Formula; Symmetry; Functional; Result
RbYI3; P6_3/mmc; r2SCAN+rVV10, from the optical spectrum; Drude plasma frequency 2.08 eV
γ-MoC; P-6m2; r2SCANh; net magnetization 0.0 Bohr magnetons per atom